Calculated properties

crystal & space group & system & method & remark & result \\
\hline
4H-SiC & P6$_3$mc, no. 186 & C–S defect pair (C$_{i}$–S$_{C}$), on the quasi-cubic site of C, net spin 1 μB at charge +3 and 0 μB at charge +2, in a metastable form at charge +2 & r²SCAN & the pair isn't bound at some charges; other motions may carry the capture; such barriers missed their lab check, and real ones can be far lower & activation barrier for capture of an electron at charge +3, Marcus model 0.81 eV \\
short-circuited metal-insulator-metal stack (metal: Mo(110), insulator: wurtzite Al$_{0.67}$Sc$_{0.33}$N(0001)) & - & 8 cation planes thick, ordered alloy with zigzag chains of the rarer cation, bcc Mo strained to fit the film, single domain, with 1/3 F added for each outermost cation at its top interface, at the top electrode & LDA on r2SCAN+rVV10 geometries & the same calculation in r2SCAN+rVV10 missed its lab check; an interface reacted; includes any change in the interface's bonding & switching-induced shift of the electron injection barrier (P away from minus toward the electrode) -0.23 eV \\
a-In–Ga–Zn–O with cation ratio In:Ga:Zn = 3:2:1 & - & Zn atom (bonded to 4 O; to 5 O without the defect; 2.28 Å from the defect) at an O vacancy holding one H (charge +1; as H on metal; the missing O was bonded to 1 In, 1 Ga and 2 Zn; nearest metals In at 2.0 Å, Zn at 2.1 Å, Zn at 2.3 Å, Ga at 2.5 Å and In at 3.6 Å) & r²SCAN & such values missed their lab check; a learned potential made the glass; includes a lasting rearrangement of the glass & QCC C_Q for Zn-67 16.5 MHz; η (EFG) 0.07 \\
m-ZrO$_2$ (001) slab in vacuum (P21/c, 6 cation layers) & - & 2×1 cell, bare, doped with 1 Ge for Zr per 54 Å² cell, dopants in the second cation layer & r2SCAN+rVV10 & not checked against measurements & E$_{sol}$ (from rutile GeO$_2$, releasing m-ZrO$_2$) 0.372 eV per Ge; Δ(E$_{vac}$,near − E$_{vac}$,far) on doping (faces near to and far from the dopants) 0.14 eV \\
hydroxylated (0001) surface of α-Al$_2$O$_3$ with a bridging OH density of 15.3 nm⁻² & - & N atom (bonded to 2 C and Ga; accepting an H bond from O; one of 3 alike) of intact adsorbed Ga(NMe2)3, coverage 0.73 per nm² & r2SCAN ΔSCF on r2SCAN+rVV10 geometries & its lab check passed, but had no case like this & binding energy E$_b$ of the nitrogen 1s level with respect to the vacuum level of the surface without adsorbates (calibrated to one measured line) 402.29 eV \\
β-Ga$_2$O$_3$ & C2/m, no. 12 & Mg–Ca defect pair (Mg$_{Ga}$–Ca$_{Ga}$), in its lowest form at each charge & HSE06 & the pair may not be bound; the supercell may bias an open shell's anisotropy; not checked against measurements & ΔE$_f$ (q = -1, E$_F$ = E$_{VBM}$) at a hydrostatic volume change ΔV/V$_0$ = -1.5% 290 meV; ΔE$_f$ (q = -1, E$_F$ = E$_{VBM}$) at a hydrostatic volume change ΔV/V$_0$ = +1.5% -292 meV; formation enthalpy change of the defect in charge state -1 with -2% equibiaxial strain in the (001) plane, Fermi energy at the valence-band edge 568 meV; ΔE$_f$ (q = -1, E$_F$ = E$_{VBM}$) at -1% strain under uniaxial stress along [100] 68 meV; ΔE$_f$ (q = -1, E$_F$ = E$_{VBM}$) at +1% strain under uniaxial stress along [100] -71 meV \\
β-Si$_3$N$_4$(0001) surface terminated with 6.0 NH$_2$ and 6.0 NH per nm² & - & band of the antisymmetric Si-O stretch of O bonded to C and Si (mixed with the skeletal bend at Si bonded to C, N and two O; one mode per cell) at the reacting site after the step N-H* + Si(nPr)(OMe)3 → N-Si(nPr)(OMe)2* + MeOH, 1.5 nm² cell & GGA-PBEsol & not checked against measurements; the product may have lower forms & integrated IR absorption intensity per cell, polarised along the surface normal 7.9 km/mol \\
fluorinated monoclinic HfO$_2$($\bar{1}$11) surface with 18.3 F atoms per nm² & - & one impact of a neutral 50 eV Ar atom, incident along the normal, aimed at a point 0.1 Å from the highest Hf atom, on a line that passes 0.54 Å from F 1.8 Å above the top and 0.10 Å from Hf at the top, slab at 0 K, at the moment of the greatest force on the projectile & r²SCAN & not checked against measurements; one trajectory, not a mean & potential energy relative to the slab at rest and the projectile at infinity 16.76 eV \\
TaSi$_2$ & P6$_2$22, no. 180 & vacancy-assisted vanadium migration, on Ta's site, paired with a vacancy of Ta & PBEsol on r2SCAN geometries & not checked against measurements & solute–vacancy binding energy (positive = attractive) 0.08 eV \\
single interstitial Ga atom in a-Ti$_{38}$B$_{25}$N$_{37}$ & - & relaxed from the largest voids, mean over sites & PBEsol on r2SCAN geometries & the same calculation in r2SCAN missed its lab check; a learned potential made the glass; some hops end in hardly any well; single hops understate the barrier to diffusion & min E$_m$ (single hop) 1.14 eV; solution energy at the saddle point of the lowest-barrier hop, relative to bulk Ga 1.84 eV \\
inward diffusion of F at the Ru/Si-terminated CsCl-type RuSi(110) surface & - & the most weakly bound atom of an adsorbed layer of 5.5 F atoms/nm² (4 per cell), with the others left on the surface, from its most stable site on the surface to that 2.15 to 4.3 Å deep & r2SCAN+rVV10 + harmonic transition-state theory on rescaled rev-vdW-DF2 geometries and vibrations & not checked against measurements; metastable, as a structure with another adatom moved lies lower; a lower route may have been missed; a lower minimum on the outer side makes the barrier from there higher; the saddle leads to a state with a displaced host atom; the saddle leads to a state with another adatom moved & log₁₀ rate constant (s⁻¹) at 200 °C -41.3; log₁₀ rate constant (s⁻¹) at 300 °C -32.0; log₁₀ rate constant (s⁻¹) at 400 °C -25.5 \\
SiH$_2$Cl$_2$/RuO$_2$(110) adsorption system with a bare substrate & - & coverage 0.85 per nm², intact & rev-vdW-DF2 & at best metastable, as a reacted form is lower in r2SCAN+rVV10 & d$_{min}$(Cl_ads-Ru_surf) 2.58 Å \\
amorphous InGaZnO4 of low density (5.53 g/cm³) & - & O atom (bonded to 2 Ga and 1 Zn; 3.26 Å from the defect) at interstitial H (charge -1; as H on metal; nearest metals Ga at 1.5 Å, Ga at 2.7 Å, Ga at 2.8 Å, Ga at 3.2 Å and Zn at 3.3 Å) & r²SCAN & such values missed their lab check; a learned potential made the glass; usually not the lowest form at this charge; includes a lasting rearrangement of the glass & NQCC C_Q for ¹⁷O 5.94 MHz; η (EFG) 0.37 \\
polar Pca2₁ Hf$_{0.5}$Zr$_{0.5}$O$_2$ containing Pr on 6.25% of cation sites together with compensating O-site vacancies on 1.56% of O sites & - & stress-free, one quasi-random Hf15Zr15Pr2O63 cell & GGA-PBEsol & not checked against measurements & one third of the trace of the optical dielectric tensor 5.28 \\
initially bare GaAs(110), after adsorbing 8.9 Br per nm² & - & removal of one surface atom as AsBr3(g), 1.35 nm² cell & HSE06//r2SCAN+rVV10 & not checked against measurements; a rebuilt layer, which a real surface needn't reach; an upper bound & removal energy at the easiest site found, with any ligands taken from the surface 3.09 eV \\
otherwise Cl-covered Ge(001)-2×1 & - & reaction SiH3Cl(g) → SiH3* + Cl* (dissociative adsorption) at the two atoms of one dimer (bare Ge and bare Ge), 2.56 nm² cell & rev-vdW-DF2//r2SCAN+rVV10 & r2SCAN+rVV10 missed its lab check on barriers & activation barrier relative to the adsorbed state 0.72 eV; transition-state energy relative to the separated reactants 0.05 eV; ΔE‡_rev 1.25 eV \\
amorphous In-Ga mixed oxide with a molar In-to-Ga ratio of 1:1 & - & In atom (bonded to 5 O; 3.70 Å from the defect) at an O vacancy holding one H (charge +1; as H on metal; the missing O was bonded to 1 In and 2 Ga; nearest metals Ga at 1.9 Å, In at 2.2 Å, Ga at 2.4 Å, Ga at 2.9 Å and Ga at 3.5 Å) & LAK on r2SCAN geometries & such values missed their lab check, which had only other elements; a learned potential made the glass; the sign means little, as η is near 1 & C_Q(¹¹⁵In) -185 MHz \\
gaseous SiH(NSi2H6) & - & name: (disilylamido)hydridosilicon & binary-encounter-Bethe (BEB) theory on Hartree-Fock orbitals with an ωB97M-V threshold & this method missed its lab check & peak electron-impact total ionization cross section (TICS) 13.6 Å² \\
the reaction N2O* → NO* + N* on Pt(111) & - & - & rev-vdW-DF2 & this method missed its lab check; an earlier saddle may be higher & E$_{TS}$ − E$_{IS}$, with the adsorbed reactant as initial state 0.32 eV; transition-state energy relative to the gas-phase reactant 0.11 eV \\
gas-phase dissociative ionization e⁻ + Mo(C4H6)(CO)2 → Mo(CO)2⁺ + 1,3-C4H6 + 2 e⁻ & - & ligand: butadiene & CCSD(T)//ωB97X-D3(BJ) & not checked against measurements; a large triples correction & E$_{th}$ (thermochemical, 0 K) 9.94 eV \\
the reaction CH3CCHC(CH3)O* → CH3CCHCCH3* + O* on Al-terminated NiAl(100) & - & - & RPBE//rev-vdW-DF2 & not checked against measurements & reaction energy with each species adsorbed separately -1.23 eV \\
diamond (C) & - & substitutional Ti atom (Ti$_{C}$), charge -1, 1 unpaired electron, no free-carrier scattering & r2SCAN + T-matrix and Boltzmann transport & this method missed its lab check on dopants that give free carriers; leaves out scattering by the defect's spin or reorientation; rough, as its electronic state depends on the k-points & defect concentration at which κ$_{latt}$(300 K) is 10% below its defect-free value 1.1e+18 per cm³; defect concentration at which κ$_{latt}$(300 K) is 50% below its defect-free value 1.6e+19 per cm³ \\
zinc blende Al0.75Sc0.25N with Zn on 8.33% of the cation sites and Zr on 8.33% of the cation sites & - & stress-free, one quasi-random Al28Sc12Zr4Zn4N48 cell & HSE06 on r2SCAN+rVV10 geometries & this method missed its lab check & theoretical band gap (counting any defect levels) 3.0 eV \\
amorphous SiO2 with 4.1 OH per nm² & - & band of the skeletal bend at CH bonded to two C and Hf (mixed with the skeletal bend at Hf bonded to five C and three O; bend of CH bonded to two C and Hf; 2 modes per cell) at the reacting site after the step O-H* + (O)2Hf(C5H5)(NMe2)* → (O)3Hf(C5H5)* + HNMe2 (earlier: HfCp(NMe2)3 binds at O-H and loses NMe2 as HNMe2, then the grafted group loses NMe2 as HNMe2 to another O-H), 1.5 nm² cell & GGA-PBEsol & not checked against measurements; one small patch, and a learned potential made the glass; the product may have lower forms; rough, from few k-points & IR intensity per cell summed over both in-plane directions 3.4 km/mol \\